| Crystal | Space group | System | Method | Remark | Result | expt. |
|---|---|---|---|---|---|---|
| BiRhBr<sub>6</sub> | No. 5 | ultrathin sheet, 3 layers | HSE06+D3 | - | electron affinity (EA) 4.55 eV | - |
| ZrWCoSi<sub>2</sub> | No. 119 | (100) face, 3.7 Å film | HISS | doubtful: it includes the strain energy of another functional's geometry | γ<sub>surf</sub> 2.36 J m-2 | - |
| ordered AgCl<sub>0.5</sub>Br<sub>0.5</sub> | No. 122 | - | r²SCAN | - | unit-cell parameter a 6.076 angstrom; c lattice constant 12.36 angstrom; mass density 4.821 g/cm^3; nearest-neighbor distance averaged over all atoms 2.620 angstrom; minimum interatomic distance 2.593 angstrom | - |
| 1T-titanium diselenide | - | point defect Lu<sub>Ti</sub>, 5.56% Lu | rVV10 | - | density of states N(E) averaged over approximately E<sub>F</sub> ± 0.4 eV 0.336 states/eV per atom | - |
| Y4PtZn2Al | R-3m | (11-20) surface, 9.9 Å film | LDA | - | work function 2.91 eV | - |
| Au<sub>7</sub>In<sub>2</sub>Ga<sub>2</sub> | No. 12 | - | HSE12 | - | cell volume per atom 19.9 A^3/atom | - |
| Hf<sub>2</sub>Nb<sub>2</sub>C<sub>3</sub> | No. 2 | neutral point defect Vac<sub>C</sub> (next to 3 Hf and 3 Nb), 35-atom cell | r²SCAN | - | average outward displacement of the defect's nearest neighbors 0.061 angstrom; displacement d<sub>max</sub> of the most displaced host atom 0.108 angstrom | - |
| In<sub>3</sub>Ga<sub>3</sub>Se<sub>5</sub>Te | No. 156 | point defect Tl<sub>In</sub> (site 3 of 3), 1 in 9 | mTASK | - | theoretical width of the largest electronic gap close to E<sub>F</sub> 1.428 eV; theoretical energy separation between the highest filled and lowest empty states 1.428 eV | - |
| Ti<sub>2</sub>Al<sub>2</sub>Hf<sub>2</sub>C<sub>5</sub> | No. 166 | - | LDA | - | density of states N(E) averaged over approximately E<sub>F</sub> ± 0.4 eV 0.266 states/eV per atom | - |
| MgAuBiTe<sub>3</sub> | No. 11 | (110) face, 7.8 Å film | TM | doubtful: it includes the strain energy of another functional's geometry | γ<sub>surf</sub> 0.24 J m-2 | - |
| MgSc<sub>2</sub>Au<sub>2</sub> | No. 127 | - | HSE06 | - | density of states N(E) averaged over approximately E<sub>F</sub> ± 0.2 eV 0.536 states/eV per atom | - |
| Pd<sub>5</sub>AgZn<sub>4</sub> | No. 123 | (110) face, 8.2 Å film | AM05 | doubtful | density of states N(E) averaged over approximately E<sub>F</sub> ± 0.2 eV 0.304 states/eV per atom | - |
| HfRhCuZn | No. 22 | - | SG4 | - | density of states N(E) averaged over approximately E<sub>F</sub> ± 0.4 eV 0.527 states/eV per atom | - |
| pyrite-type PdN2 | Pa-3 | Co substituting for Pd, 1 in 16 | r²SCAN | doubtful | substitution energy -0.01 eV | - |
| In2Al3Ga3Te4S4 | Cm | - | HSE06+D3 | - | ΔE<sub>mix</sub> vs. P3m1 InGa<sub>3</sub>Te<sub>2</sub>S<sub>2</sub> and P3m1 InAl<sub>3</sub>Te<sub>2</sub>S<sub>2</sub> -10.58 meV per atom | - |
| Rb<sub>2</sub>Cu<sub>2</sub>TiTe<sub>4</sub> | No. 21 | point defect Cd<sub>Cu</sub> (site 2 of 2), 1 in 8 | MACE-MPA-0 (machine-learned potential) | - | substitution energy -0.11 eV | - |
| CaPtSb | No. 62 | point defect Bi<sub>Sb</sub>, 1 in 8 | r²SCAN | - | density of states N(E) averaged over approximately E<sub>F</sub> ± 0.4 eV 0.368 states/eV per atom | - |
| gold | No. 166 | (0001) face, 14.3 Å film | GGA-PBEsol | - | work function 5.30 eV | Au (fcc, Fm-3m): work function = 5.22 eV (293 K, photoelectric) |
| IrPt<sub>8</sub> | No. 139 | (001) face, 3.9 Å film | HSE06 | - | theoretical band-gap energy 0.00 eV | - |
| Sc<sub>5</sub>TiAs<sub>6</sub> | No. 12 | neutral point defect As<sub>i</sub>, 36-atom cell, from the pure elements | GGA-PBEsol | doubtful: the cell isn't fully relaxed | energy of formation 3.98 eV | - |
| Zn5S2SeTe2 | I-4m2 | (100) surface, 8.1 Å film | HSE06 | - | γ<sub>surf</sub> 0.30 J m-2 | - |
| Zr<sub>4</sub>NiBi<sub>2</sub> | No. 140 | - | GGA-PBEsol | - | lowest zone-center optical phonon frequency (negative if imaginary) 62.02 cm⁻¹ | - |
| VRu<sub>2</sub>Zn | No. 71 | - | LDA (VWN) | - | density of states N(E) averaged over approximately E<sub>F</sub> ± 0.4 eV 0.832 states/eV per atom | - |
| MgScZr<sub>2</sub> | No. 99 | - | PET-MAD-S 1.6 (machine-learned potential) | - | elastic stiffness coefficient c<sub>44</sub> 45.70 GPa; ν (Hill average) 0.351; polycrystalline longitudinal elastic wave velocity v<sub>l</sub> 4.313 km/s; polycrystalline shear wave velocity 2.066 km/s; Debye temperature derived from elastic moduli 241.2 K | - |